{"compound": "short-circuited Pt(001)/BaTiO3(001)/Pt(001) capacitor with a tetragonal P4mm film", "system": "N = 17 cation planes, TiO2-terminated, fcc Pt with the film's in-plane lattice constant, sharp-interface single-domain model, Sn on all terminal cation sites of the top interface, P oriented from the bottom interface toward the top", "method": "PBEsol on r2SCAN+rVV10 geometries", "remark": "not checked against measurements", "out-of-plane electric field in the film (negative if it opposes the polarization) [MV/cm]": 3.0}
{"compound": "O vacancy near the SiO2 interface on the polar faces of 4H-SiC (model 3)", "system": "C-face (000-1) 4H-SiC/a-SiO2 interface 2, site 4.4 Å into the SiO2, bonded to 2 Si", "method": "HISS", "remark": "one site in one model; the same calculation in HSE06 missed its lab check", "effective correlation energy U (charge +1) [eV]": -2.06}
{"compound": "near-interface Si vacancy in SiO2/Si(111)", "system": "Si side of interface 1, 4.9 Å in, site bound to 4 Si", "method": "HSE06", "remark": "one site in one model; one charge is only metastable; a nearby site is lower; a lower state of another sort isn't counted; this method missed its lab check", "transition level above valence band of Si (+2/+1) [eV]": -0.26, "transition level below conduction band of Si (+2/+1) [eV]": 1.38, "transition level above valence band of amorphous SiO2 (+2/+1) [eV]": 3.24, "transition level below conduction band of amorphous SiO2 (+2/+1) [eV]": 4.23, "transition level above valence band of Si (+1/0) [eV]": -0.03, "transition level below conduction band of Si (+1/0) [eV]": 1.15}
{"compound": "amorphous Ti35Al15N50 with one added Sn atom", "system": "largest-void insertion with ionic relaxation, mean of the per-site values", "method": "PBEsol on r2SCAN geometries", "remark": "not checked against measurements; a learned potential made the glass", "solution energy (against bulk Sn) [eV]": 1.50}